- Sc2ZrN3 in P-3m1, (10-10) surface, 11.0 Å film: DFT-r2SCAN work function 3.95 eV
- Cr2CoB2(101) in P4/mbm, #127, 7.8 Å film: DFT-PBEsol (remark: doubtful) work function 4.46 eV
- RhZn2Ga(010) in P21/m, #11, 8.3 Å film: TM work function 4.64 eV
- Pt8Ni(100) in I4/mmm, #139, 16.5 Å film: GAM (remark: doubtful) work function 5.03 eV
- Sc4FeCo3 in I4/mmm, (100) surface, 4.3 Å film: PBEsol+SOC work function 3.25 eV
- Sc4Zr5(100) in I4/mmm, #139, 9.5 Å film: r2SCAN+D3(BJ)+SOC work function 3.17 eV
- Y2IrNi(010) in P21/m, #11, 6.1 Å film: DFT-PBEsol work function 3.60 eV
- Ba2Cu3O5(100) in Cmmm, #65, 7.9 Å film: DFT (LDA) work function 4.04 eV
- LaBi2Sb2 in Cmcm, (001) surface, 4.7 Å film: DFT-HSE06 work function 3.48 eV
- Sc6PtSe2(10-10) in P-62m, #189, 6.5 Å film: r2SCAN+SOC work function 3.22 eV
- Pt8Ge(100) in I4/mmm, #139, 12.4 Å film: DFT-r2SCAN work function 5.10 eV
- MnFeAl2 in Cmcm, (110) surface, 8.1 Å film: DFT-PBEsol work function 4.66 eV
- Fe4Pd3Ni(010) in C2/m, #12, 4.1 Å film: DFT-HSE06 (remark: doubtful) work function 4.25 eV
- LaIr4Ge6, (001) film, about 9 Å thick (on the ordered crystal's own axes), with Si for the outermost Ge: DFT-PBEsol work function 4.92 eV
- Ag2PO4(001) in Fddd, #70, 14.8 Å film: DFT-HSE06 work function 7.97 eV
- BaRh2In5, (010) surface slab, about 8 Å thick (on the ordered crystal's own axes), with Zn for the outermost In: DFT-HSE06 work function 3.76 eV
- InSbSe2(11-20) in R-3m, #166, 14.6 Å film: DFT (LDA) work function 4.35 eV
- Hf6CuAs2(10-10) in P-62m, #189, 6.3 Å film: DFT-r2SCAN work function 3.97 eV
- Mo2GaC(11-20) in R3m, #160, 9.0 Å film: HSE12 work function 3.88 eV
- Sr6GeN2(010) in C2/m, #12, 10.5 Å film: optB88-vdW work function 2.40 eV
- RuCu2Al6 in P-3m1, (10-10) surface, 10.5 Å film: DFT-HSE06 (remark: doubtful) work function 4.41 eV
- VFe2Pt2, (001) surface slab, about 8 Å thick ({110} on the underlying tetragonal axes), with Ir for the outermost Pt: mBEEF (remark: doubtful) work function 4.71 eV
- Zr2Co2Sn, (100) surface slab, about 11 Å thick (on the ordered crystal's own axes): DFT-HSE06 work function 3.26 eV
- Y2ScIn2(100) in P4/mbm, #127, 15.6 Å film: DFT (LDA) work function 3.57 eV
- Ca4ZrPd5, (110) film, about 10 Å thick ({110} on the underlying cubic axes): DFT-r2SCAN work function 3.11 eV
- V3Mo2 in R-3m, (11-20) surface, 8.5 Å film: MS-B86bl work function 4.52 eV
- Ni5Zn2As(100) in I4/mmm, #139, 3.6 Å film: DFT (LDA) work function 4.86 eV
- La3Au4Sn2 in C2/m, (010) surface, 4.7 Å film: DFT-PBEsol (remark: doubtful: this method may have relaxed the cell to another structure than the given one) work function 3.78 eV
- Sc3Rh2Al(101) in P4/mmm, #123, 12.3 Å film: rev-vdW-DF2 work function 3.80 eV
- Zr4ZnGaC2 in P-6m2, (11-20) surface, 8.2 Å film: EV93 work function 2.57 eV
- PtPdTe3S, Ni_Pt center in a sheet, 1 in 4: DFT (LDA) (remark: doubtful) work function 4.63 eV
- LaAu2In(11-20) in P63/mmc, #194, 12.0 Å film: DFT-HSE06 work function 3.70 eV